First-principles data

formula	space group	case	method	remark	result
Zn2Li3NaCl8	No. 166	-	a symmetry test for piezoelectricity	-	abs(d33) 0.0 pC/N; maximum electromechanical coupling coefficient k_t² 0.0 %; piezoelectric charge coefficient d33 along the direction of its maximum 0.0 pC/N; maximum longitudinal piezoelectric stress coefficient 0.00 C/m²; maximum effective transverse piezoelectric coefficient e31,f 0.00 C/m²; highest longitudinal piezoelectric g constant 0 mV m/N
K2Hf(BO3)2	P-3m1	-	HSE06, on the structure from r2SCAN	-	ε∞ (HSE06) 2.69
InH6P3O6	No. 148	-	HSE06	-	calculated VBM–CBM gap 6.44 eV
SrMgCd2	Cmcm	wavelength: 300, thickness: 10	PBE, for the best-conducting or the mean polarisation	-	energy of the lowest-lying plasmon mode for the most conducting or the mean polarization 8.10 eV
Sb2AsO8P	No. 6	start: r²SCAN	GW (G0W0@r2SCAN)	-	calculated VBM–CBM gap 5.73 eV
SnGeF4	No. 4	-	optB86b-vdW	-	cell volume per atom 16.8 A^3/atom
V2HgO6	No. 12	-	r²SCAN	without LO-TO splitting	maximum zone-center phonon frequency (no LO-TO splitting) 978 1/cm
PtAuAl4	R-3m	-	r²SCAN	-	minimum plasma energy over polarizations 7.61 eV; flat-surface solar absorptance 21 %; Q_LSP (−ε′/ε″) at 633 nm 3.80; reflectivity at 633 nm 88 %; visible light transmittance of a film 10 nm thick 64 %
RuP2	No. 58	-	PET-MAD, harmonic (on a structure that the potential relaxed and DFT didn't)	-	minimum optical mode frequency at Γ from a machine-learning force field (MLFF, imaginary modes negative) 168 1/cm; highest zone-centre mode wavenumber from an ML force field neglecting LO/TO splitting 462 1/cm; lowest phonon frequency at cell-doubling wavevectors from a machine-learning potential (negative if imaginary) 108 1/cm; most negative phonon frequency (MLIP, 0 if no imaginary modes) 0 1/cm; MLIP maximum phonon frequency 462 1/cm; average phonon frequency from a machine-learning interatomic potential 268 1/cm
CaCs2GeCl6	No. 225	-	the Wannier-Mott model (on r2SCAN's masses and permittivity)	-	exciton binding energy in the hydrogenic Wannier model 0.490 eV; Wannier-Mott exciton radius 4.6 Å
LiNa2Sb	No. 194	-	DD-r2SCANH with spin-orbit coupling	-	calculated VBM–CBM gap 1.64 eV
CuYCl	No. 164	-	optB86b-vdW	-	density 4.53 g cm⁻³; energy relative to competing phases 50 meV/atom; density of states at the Fermi level 0.55 per eV per atom
Sr(PF6)F	P-1	-	r²SCAN	-	magnetic moment 0.00 μB/atom
BiLaS3	No. 11	-	HSE06	-	calculated smallest direct gap 2.26 eV
Cd2MgCa	No. 225	-	r²SCAN	-	width of the energy window where the principal components of Re ε differ in sign 0.00 eV; CIELAB chroma C*ab 14; CIELAB L* 87; a* (+ red, − green) -1; b* value 14; minimum plasma energy over polarizations 6.13 eV
GaRu2Pa	No. 225	-	r²SCAN	-	root mean square Fermi velocity 2.76 10⁵ m/s